Calculations on a neutral Cd self-interstitial (Cdᵢ) in Cd₅ZnS₂Te₄ (space group P3m1) (48-atom cell, μi = μi(pure element)) with mBEEF (remark: doubtful: it includes the strain energy of another functional's geometry) yield a defect formation energy of 2.2 eV.
Calculations on intermetallic MnFePd₂Ni₄ (space group Pmm2) with DFT-PBEsol yield a density of states within about 0.4 eV of the Fermi level of 0.885 states/eV per atom, a spin polarisation near the Fermi level of -22.62 % and a largest spin moment on one atom of 3.368 μB.